| Crystal | Symmetry | Theory | Lowest zone-center optical phonon frequency (negative if imaginary) [cm⁻¹] |
|---|---|---|---|
| CsKOsO4 | I-4 | MACE-MPA-0 (machine-learned potential) | 56.51 |